DFT results

- monoclinic NiPt3Zn (space group C2/m, no. 12): r2SCAN mean Bader basin volume V_Bader of Ni 10.4 Å3, mean Bader basin volume V_Bader of Pt 16.6 Å3, mean Bader basin volume V_Bader of Zn 10.2 Å3
- rhombohedral TlTbSe2 (space group R-3m, no. 166): r²SCAN+rVV10 shortest Tb–Se bond length 2.87 Å, shortest Tl–Se bond length 3.29 Å
- Tl2PuO2F4 (space group C2/m): r²SCAN+U thallium electric field gradient (Vzz) -4.87 ×10²¹ V/m², quadrupole asymmetry parameter for thallium 0.43, oxygen electric field gradient (Vzz) 3.95 ×10²¹ V/m², quadrupole asymmetry parameter for oxygen 0.00, unsigned quadrupole coupling constant (QCC) of O 2.45 MHz, highest pure quadrupole resonance frequency of oxygen 0.734 MHz
- rhombohedral RbDyS2 (space group R-3m, no. 166): r²SCAN+rVV10 average Bader charge of Rb 0.80 e, average Bader charge of Dy 1.97 e, average Bader charge of S -1.38 e
- cubic Mg2Ni6N (space group Fm-3m, no. 225): r2SCAN net magnetic moment μ 0.09 Bohr magnetons per atom
- monoclinic TlMgAuSe2 (space group P2/c, no. 13): r²SCAN+rVV10 shortest Au–Se bond length 2.43 Å, shortest Mg–Se bond length 2.62 Å, shortest Tl–Se bond length 3.32 Å
- orthorhombic BaCd2 (space group Imma, no. 74): r2SCAN ΔHf -0.38 eV/atom
- tetragonal Co4AuAl5 (space group P4/mmm, no. 123): r2SCAN (remark: metallic, and in good metals electrons carry most of the heat) K/G 1.83, longitudinal acoustic velocity 6.20 km/s, sound velocity vT (shear mode) 3.48 km/s, average elastic wave velocity vm 3.88 km/s, Debye temperature (ΘD) 500 K, minimal lattice thermal conductivity (k_min) 1.4 W/m-K
- rhombohedral ordered MgTe0.5Se0.5 (space group R-3m, no. 166): r²SCAN with spin–orbit coupling r²SCAN energy gap with spin-orbit interaction 0.78 eV
- trigonal Ba3Sc2ZrO9 (space group P-3m1, no. 164): r2SCAN Curie temp. 247 K, mean-field estimate of the ordering temperature 372 K, θCW 372 K, magnon bandwidth W 485 meV
- tetragonal ZrNiBN (space group P4/nmm, no. 129): r2SCAN unscreened Drude plasma frequency ħω_p 4.04 eV, lowest principal unscreened plasma frequency 3.87 eV, lowest volume plasmon energy Ep 9.86 eV, plasmonic figure of merit −ε′/ε″ at 633 nm 0.06, solar absorptance of an opaque sample 50 %, VLT (10 nm film) 33 %
- trigonal MnCoAs2 (space group P-3m1, no. 164): r2SCAN manganese electric field gradient (Vzz) -4.56 ×10²¹ V/m², quadrupole asymmetry parameter for manganese 0.00, unsigned quadrupole coupling constant (QCC) of Mn 36.4 MHz, highest pure quadrupole resonance frequency of manganese 10.9 MHz, cobalt electric field gradient (Vzz) 1.58 ×10²¹ V/m², quadrupole asymmetry parameter for cobalt 0.00
- orthorhombic Ca11Zn4In9 (space group Cmmm, no. 65): r2SCAN mean Bader basin volume V_Bader of Ca 15.5 Å3, mean Bader basin volume V_Bader of Zn 27.3 Å3, mean Bader basin volume V_Bader of In 39.1 Å3
- NiPd6Cu2 (space group Fmmm): r2SCAN Ni 3d electron count per atom (filled states) 8.6, occupied Ni 3d band center relative to the Fermi level -2.16 eV, Pd 4d electron count per atom (filled states) 9.4, occupied Pd 4d band center relative to the Fermi level -2.61 eV, Cu 3d electron count per atom (filled states) 9.8, occupied Cu 3d band center relative to the Fermi level -2.16 eV
- tetragonal NpPtGa5 (space group P4/mmm, no. 123): r2SCAN calculated band-gap energy 0.00 eV
- hexagonal LaNi2Rh3 (space group P6/mmm, no. 191): r2SCAN K0 176 GPa